* Ba₂InAlO₅ (space group P6₃/mmc), conduction-band electrons: r²SCAN + spin-orbit coupling Seebeck coefficient S at room temperature and doping concentration 1e+18 cm⁻³ -396 uV/K, Seebeck coefficient S at room temperature and doping concentration 1e+19 cm⁻³ -208 uV/K, Seebeck coefficient S at room temperature and doping concentration 1e+20 cm⁻³ -68 uV/K
* Ba₃Bi₂Te₂S₄ (space group R-3m), conduction-band electrons: r²SCAN + spin-orbit coupling (remark: The undoped crystal's own electrons and holes change the coefficient by 10 μV/K or more up to 10¹⁸ per cm³ at 600 K and up to 10¹⁹ at 900 K, and the second set's often at heavier doping and lower temperature too. Those values hang on the gap, and on giving electrons and holes the same relaxation time. r2SCAN usually makes a gap too narrow. HSE06 gives these bands a gap of 0.33 eV) Seebeck coefficient S at room temperature and doping concentration 1e+18 cm⁻³ -291 uV/K, Seebeck coefficient S at room temperature and doping concentration 1e+19 cm⁻³ -108 uV/K, Seebeck coefficient S at room temperature and doping concentration 1e+20 cm⁻³ -29 uV/K
* Rh₆Sn₅B₂ (space group P-62m), conduction-band electrons: HSE06 + spin-orbit coupling Seebeck coefficient S at room temperature and doping concentration 1e+18 cm⁻³ 5 uV/K, Seebeck coefficient S at room temperature and doping concentration 1e+19 cm⁻³ 5 uV/K, Seebeck coefficient S at room temperature and doping concentration 1e+20 cm⁻³ 4 uV/K, Seebeck coefficient S at room temperature and doping concentration 1e+21 cm⁻³ -1 uV/K
* K₂AgP (space group Cmcm), conduction-band electrons: r²SCAN + spin-orbit coupling Seebeck coefficient S at room temperature and doping concentration 1e+18 cm⁻³ -404 uV/K, Seebeck coefficient S at room temperature and doping concentration 1e+19 cm⁻³ -214 uV/K, Seebeck coefficient S at room temperature and doping concentration 1e+20 cm⁻³ -71 uV/K, Seebeck coefficient S at room temperature and doping concentration 1e+21 cm⁻³ -31 uV/K